First-principles data

According to r2SCAN, TiTaC₂ (space group P-6m2, hexagonal) has a density of states within about 0.4 eV of the Fermi level of 0.307 states/eV per atom.
At the r²SCAN+SOC level, HfZrCu2 (space group P4mm) shows an energy of formation of -0.14 eV per atom.
According to r2SCAN, strontium orthogermanate (space group I4/mmm, tetragonal) has a calculated smallest direct gap of 3.871 eV.
When Mn3Co2O8 (orthorhombic, Pmn21) is measured, the density is 5.13 g/cm³. According to PBEsol, Mn₃Co₂O₈ (space group P6₃mc, hexagonal) (remark: not the ground state) has a density of 5.600 g/cm³, a mean distance to the nearest neighbour of 1.871 Å, a lattice constant a of 5.632 Å, a lattice constant c of 8.864 Å and a mean distance from Co to its 4 nearest neighbours of 1.888 Å.
At the PBEsol level, ordered Ti₀.₂Zr₀.₈ (space group I4/m, tetragonal) shows a resistivity at 300 K of 56.1 μΩ cm.
When V2O3 (R-3c) is measured, the ordered moment is 1.2 μB (for V). At the PBEsol+U level, corundum-type V2O3 (space group R-3c) shows a largest spin moment on one atom of 1.936 μB.
At the r2SCAN level, Al₂B₃N₅ (space group Imm2, orthorhombic) (biaxially strained by +1% in the (001) plane) shows a volume of 7.7 Å³ per atom.
At the M06-SX level, InB3N4 (space group P-43m) (at 3 GPa) shows a calculated smallest direct gap of 5.040 eV.